Computed values

According to r2SCAN, Sn4Ni3 in R-3m has a Fermi-level density of states g(EF) in the presence of SOC of 0.35 per eV per atom. According to r2SCAN, CrWLa2C3 in Cm has a Fermi-level density of states g(EF) in the presence of SOC of 0.45 per eV per atom and a cohesive energy with SOC of 6.14 eV per atom. According to r2SCAN, SnPd6Ba2As in R-3m has a Fermi-level density of states g(EF) in the presence of SOC of 0.41 per eV per atom. At the r2SCAN level, Zn8NbZr2Hf in R3m shows a Fermi-level density of states g(EF) in the presence of SOC of 0.41 per eV per atom and a cohesive energy with SOC of 3.25 eV per atom. According to r2SCAN, Mo10U5B24 in Pmmn has a Fermi-level density of states g(EF) in the presence of SOC of 0.45 per eV per atom. At the r2SCAN level, Zr2Nb2Au in I4/mmm shows a Fermi-level density of states g(EF) in the presence of SOC of 0.81 per eV per atom. According to r2SCAN, Pt6Y2Si in R-3m has a Fermi-level density of states g(EF) in the presence of SOC of 0.35 per eV per atom and a cohesive energy with SOC of 5.99 eV per atom. According to r2SCAN, Au4Ag3Pd in I4/mmm has a Fermi-level density of states g(EF) in the presence of SOC of 0.28 per eV per atom. According to r2SCAN, Ti5NiIr4 in P4/mmm has a Fermi-level density of states g(EF) in the presence of SOC of 0.95 per eV per atom and a cohesive energy with SOC of 6.15 eV per atom. According to r2SCAN+rVV10, ordered LaTe0.25S0.75 in P63/mmc has a Fermi-level density of states g(EF) in the presence of SOC of 0.35 per eV per atom. According to r2SCAN, GaHfSi in Cmcm has a Fermi-level density of states g(EF) in the presence of SOC of 0.36 per eV per atom. According to r2SCAN+rVV10, Ca2LaCBi in P4/mmm has a Fermi-level density of states g(EF) in the presence of SOC of 0.32 per eV per atom.